Simulation summary

At the HSE06 on r²SCAN geometries level, rutile GeO2:Ta (P42/mnm) with Ta_Ge on 4.17% of Ge sites, 1.5×10²¹ cm⁻³ (periodic neutral impurities, r2SCAN lattice of the undoped host, spin-orbit coupling neglected) (remark: not checked against measurements; one dopant per cell can't show mixed charge states) shows a host-band free-carrier density normalised to the dopant density of 0.00.
At the r²SCAN level, K on Al's site in GaAl7N8 (Cm) (an ordered alloy, on the 2a site with 4 N neighbours at a mean 1.90 Å) shows a Bader charge on K for defect charge state q = -2 of 0.68 e.